Within GGA-PBEsol, FrLaS$_{2}$ in P6$_{3}$/mmc is found to have an incompressibility of 40 GPa.